Calculations on the reaction NH2* → NH* + H* on W(110) with rev-vdW-DF2 yield a N-H distance in the transition state (breaking bond) of 1.23 Å, a magnitude of the transition state's imaginary frequency (rigid slab) of 886 cm-1, a net Bader charge on the adsorbate in the transition state of -0.78 e and a zero-point correction to the forward barrier of -0.20 eV.
With rev-vdW-DF2, we obtain for H loss from Ta(CH$_3$)(NH)Cl$_2$* to give Ta(CH$_3$)NCl$_2$* and H* on the N-terminated (10$\bar{1}$1) facet of epsilon-TaN (remark: the barrier may be far too high, as the path may not begin at the reactant's lowest pose) a N-H distance in the transition state (breaking bond) of 1.33 Å, a magnitude of the transition state's imaginary frequency (rigid slab) of 1294 cm-1, a net Bader charge on the adsorbate in the transition state of -0.97 e and a zero-point correction to the forward barrier of -0.22 eV.
Calculations on the process Mo(NH$_2$)F$_4$(a) → Mo(HF)(NH)F$_3$(a) on a β-Mo$_2$N(001) slab terminated by Mo/N with rev-vdW-DF2 yield a N-H distance in the transition state (breaking bond) of 1.38 Å, a F-H distance in the transition state (forming bond) of 1.12 Å, a magnitude of the transition state's imaginary frequency (rigid slab) of 740 cm-1, a net Bader charge on the adsorbate in the transition state of -1.42 e and a zero-point correction to the forward barrier of -0.17 eV.
With rev-vdW-DF2, we obtain for the dissociation of adsorbed CH$_2$C(NH$_2$)NH$_2$ into adsorbed CH$_2$C(NH)NH$_2$ and H on the Ni/Si-terminated NiSi(111) surface (remark: the surface itself rearranges) a N-H distance in the transition state (breaking bond) of 1.47 Å, a magnitude of the transition state's imaginary frequency (rigid slab) of 1180 cm-1, a net Bader charge on the adsorbate in the transition state of -1.63 e and a zero-point correction to the forward barrier of -0.20 eV.
With rev-vdW-DF2, we obtain for the reaction Ti(CH3CH(CH3)O)2(NH)* → Ti(CH3CH(CH3)O)2N* + H* on N/Ti-terminated TiN(100) a N-H distance in the transition state (breaking bond) of 1.39 Å, a magnitude of the transition state's imaginary frequency (rigid slab) of 1415 cm-1, a net Bader charge on the adsorbate in the transition state of -0.44 e and a zero-point correction to the forward barrier of -0.10 eV.
With rev-vdW-DF2, we obtain for the reaction CH2NH* → CH2N* + H* on Mo(111) a N-H distance in the transition state (breaking bond) of 1.45 Å, a magnitude of the transition state's imaginary frequency (rigid slab) of 1307 cm-1, a net Bader charge on the adsorbate in the transition state of -1.03 e and a zero-point correction to the forward barrier of -0.19 eV.
Calculations on the reaction HN(CH3)2* → N(CH3)2* + H* on Co/Si-terminated CoSi(100) with rev-vdW-DF2 yield a N-H distance in the transition state (breaking bond) of 1.38 Å, a magnitude of the transition state's imaginary frequency (rigid slab) of 1005 cm-1, a net Bader charge on the adsorbate in the transition state of -0.32 e and a zero-point correction to the forward barrier of -0.19 eV.
Calculations on the reaction HiPr-amd* → iPr-amd* + H* on Cu(111) (HiPr-amd: N,N'-diisopropylacetamidine, iPr-amd: N,N'-diisopropylacetamidinate) with rev-vdW-DF2 yield a N-H distance in the transition state (breaking bond) of 1.54 Å, a magnitude of the transition state's imaginary frequency (rigid slab) of 1112 cm-1, a net Bader charge on the adsorbate in the transition state of -0.34 e and a zero-point correction to the forward barrier of -0.21 eV.
Calculations on dissociation of adsorbed CNH$_2$ into CNH* and H* on Si-terminated Mo$_3$Si(110) with rev-vdW-DF2 yield a N-H distance in the transition state (breaking bond) of 1.49 Å, a magnitude of the transition state's imaginary frequency (rigid slab) of 1294 cm-1, a net Bader charge on the adsorbate in the transition state of -1.35 e and a zero-point correction to the forward barrier of -0.23 eV.
With rev-vdW-DF2, we obtain for H transfer from N$_2$H$_4$* to Me-amd* to form HMe-amd* and NH$_2$NH* on Ru(10$\bar{1}$5) (HMe-amd: N,N'-dimethylacetamidine, Me-amd: N,N'-dimethylacetamidinate) a N-H distance in the transition state (breaking bond) of 1.20 Å, a N-H distance in the transition state (forming bond) of 1.44 Å, a magnitude of the transition state's imaginary frequency (rigid slab) of 583 cm-1, a net Bader charge on the adsorbate in the transition state of -0.62 e and a zero-point correction to the forward barrier of -0.13 eV.
Calculations on dissociation of adsorbed NH$_3$ into NH$_2$* and H* on Si-terminated NbSi$_2$(10$\bar{1}$2) with rev-vdW-DF2 yield a N-H distance in the transition state (breaking bond) of 1.36 Å, a magnitude of the transition state's imaginary frequency (rigid slab) of 1260 cm-1, a net Bader charge on the adsorbate in the transition state of -0.39 e and a zero-point correction to the forward barrier of -0.18 eV.
Calculations on dissociation of adsorbed HN(CH$_3$)$_2$ into N(CH$_3$)$_2$* and H* on Al-terminated RuAl(100) with rev-vdW-DF2 yield a N-H distance in the transition state (breaking bond) of 1.48 Å, a magnitude of the transition state's imaginary frequency (rigid slab) of 1258 cm-1, a net Bader charge on the adsorbate in the transition state of -0.66 e and a zero-point correction to the forward barrier of -0.26 eV.
With rev-vdW-DF2, we obtain for the formation of NH* and OH* from NH$_2$* and O* on the Si-terminated (021) surface of C49-TiSi$_2$ (lattice constants a < c < b) a N-H distance in the transition state (breaking bond) of 1.50 Å, a H-O distance in the transition state (forming bond) of 1.13 Å, a magnitude of the transition state's imaginary frequency (rigid slab) of 579 cm-1, a net Bader charge on the adsorbate in the transition state of -2.10 e and a zero-point correction to the forward barrier of -0.13 eV.
With rev-vdW-DF2, we obtain for CH$_2$NH$_2$* dissociation to CH$_2$NH* + H* on Si-terminated PtSi(011) (cell axes ordered b < a < c) a N-H distance in the transition state (breaking bond) of 1.51 Å, a magnitude of the transition state's imaginary frequency (rigid slab) of 827 cm-1, a net Bader charge on the adsorbate in the transition state of -0.93 e and a zero-point correction to the forward barrier of -0.21 eV.
With rev-vdW-DF2, we obtain for the dissociation of adsorbed Hf(NH$_2$)Cl$_4$ into adsorbed Hf(NH)Cl$_4$ and H on the Hf/N-terminated HfN(100) surface (remark: the program warned about an electronic state) a N-H distance in the transition state (breaking bond) of 1.44 Å, a magnitude of the transition state's imaginary frequency (rigid slab) of 1388 cm-1, a net Bader charge on the adsorbate in the transition state of -1.10 e and a zero-point correction to the forward barrier of -0.15 eV.
With rev-vdW-DF2, we obtain for dissociation of adsorbed CH$_3$CH(CH$_3$)NH into CH$_3$CH(CH$_3$)N* and H* on Si-terminated NiSi$_2$(111) a N-H distance in the transition state (breaking bond) of 1.60 Å, a magnitude of the transition state's imaginary frequency (rigid slab) of 1168 cm-1, a net Bader charge on the adsorbate in the transition state of -1.21 e and a zero-point correction to the forward barrier of -0.18 eV.